We ran DFT (r2SCAN) on the (110) surface of Ti3Fe2Ga (space group P4/mmm) (8.2 Å film) and found that its surface energy is 2.12 J/m². When the (100) surface of LaRhGa3 (space group I4mm) (4.3 Å film) is calculated with HISS (remark: doubtful: it includes the strain energy of another functional's geometry), the surface energy is 1.31 J/m². We ran hybrid DFT (HSE06) on a (101)-oriented SrLa3Zn2 surface (space group P4/mmm) (7.2 Å film) (remark: doubtful: it includes the strain energy of another functional's geometry) and found that its surface energy is 0.79 J/m². When a (100)-oriented VFePtPd surface (space group I-4m2) (5.6 Å film) is calculated with DFT-PBEsol (remark: doubtful), the surface energy is 2.58 J/m². When a (100)-oriented YScAg4 surface (space group Cmmm) (7.6 Å film) is calculated with HISS (remark: doubtful: it includes the strain energy of another functional's geometry), the surface energy is 1.12 J/m². We ran LAK on a (11-20)-oriented MgCdSe2 surface (space group R-3m) (7.9 Å film) (remark: doubtful: it includes the strain energy of another functional's geometry) and found that its surface energy is 0.54 J/m². When a (10-10)-oriented MgLaZn surface (space group P-62m) (12.7 Å film) is calculated with DFT-PBEsol, the surface energy is 1.11 J/m². When a (100)-oriented La2Y2Ge2O surface (space group I4/mmm) (6.8 Å film) is calculated with hybrid DFT (HSE06) (remark: doubtful: it includes the strain energy of another functional's geometry), the surface energy is 1.11 J/m². We ran DFT-PBEsol on the (110) surface of Sc5CN4 (space group I4/m) (10.1 Å film) and found that its surface energy is 2.02 J/m². When a (101)-oriented Ti5AlPb2 surface (space group I4/mcm) (11.6 Å film) is calculated with HSE12s (remark: doubtful: it includes the strain energy of another functional's geometry), the surface energy is 1.64 J/m². We ran PET-OMat-S (machine-learned potential) on a (010)-oriented Ta4Pd surface (space group Fmmm) (9.0 Å film) and found that its surface energy is 2.25 J/m². We ran DFT (r2SCAN) on a (10-11)-oriented AlB2-type YB2 surface (11.4 Å film) and found that its surface energy is 1.82 J/m².